First-principles data

| compound | symmetry | system | functional | remark | result |
|---|---|---|---|---|---|
| Ag3Ni | No. 129 | lattice parameters set to NiPt3 values | PBEsol+DMFT | - | calculated electronic band gap 0.00 eV |
| Ir7OsNi2Fe2 | No. 35 | - | PET-OMat-S (machine-learned potential) | without LO-TO splitting | highest Γ-point phonon frequency 249 cm⁻¹ |
| Cu9NTe3 | No. 221 | - | PET-MAD-S 1.6 (machine-learned potential) | without LO-TO splitting | highest Γ-point phonon frequency 201 cm⁻¹ |
| SnGe12Si | No. 160 | pressure: 2 GPa | hybrid DFT (HSE06) | - | calculated electronic band gap 0.30 eV |
| Ba2EuSb2 | P-3m1 | - | DFT-PBEsol | - | bulk modulus B0 29 GPa |
| TeAs2 | No. 164 | pressure: 1.5 GPa | SCAN+rVV10 | - | mean atomic volume 23.3 A^3/atom |
| Pd3HfTe2Se6 | No. 1 | - | DFT-PBEsol | - | electronic DOS in a window of about ±0.4 eV centered on the Fermi energy 0.389 states/eV per atom |
| PdPtNi4Mn2 | No. 47 | biaxial ε∥ = +1.5%, (001) plane | PBEsol+DMFT | - | largest paramagnetic-state d-shell local moment at long times 3.752 μ_B; highest instantaneous on-site magnetic moment of the d electrons 3.877 μ_B |
| Mn2CuIO6 | No. 146 | - | hybrid DFT (HSE06) | - | highest spin moment of any atom 4.143 μ_B |
| VFe2Pd6 | Fmmm | -1% uniaxial strain along [001] | DFT-PBEsol | doubtful | electronic DOS in a window of about ±0.2 eV centered on the Fermi energy 0.791 states/eV per atom; spin polarization near EF -46.43 %; highest spin moment of any atom 2.889 μ_B; strain energy per atom 0.579 meV/atom; σ (uniaxial, tension positive) -1.350 GPa |
| RbTlCu4Cl4I2 | Pm | - | PET-MAD-S 1.6 (machine-learned potential) | - | ΔHf -0.90 eV/atom |
| NaGeBiTe3 | P3m1 | -1% uniaxial strain along [0001] | hybrid DFT (HSE06) | - | lattice parameter a 4.368 Å; unit-cell parameter c 11.15 Å; ρ 6.198 g cm⁻³; average nearest-neighbor distance 3.066 Å; minimum distance from Ge to its nearest neighbors 2.901 Å; d_max from Ge to its first coordination shell 3.180 Å |